DFT results

crystal & space group & method & remark & enthalpy of formation [eV/atom] \\
\hline
In$_{3}$Ni$_{4}$Ti & I4/mmm, #139 & RPA@r2SCAN & - & -0.26 \\
Ga$_{4}$In$_{3}$P$_{6}$As & Cm, #8 & vdW-DF3-opt2 & doubtful: it includes the strain energy of another functional's geometry & -0.29 \\
Bi$_{2}$Se$_{2}$ICl & P3m1, #156 & PBEsol+D3 & doubtful: it includes the strain energy of another functional's geometry & -0.62 \\
Sc$_{2}$N & P6$_{3}$mc, #186 & DFT-PBEsol & - & -1.39 \\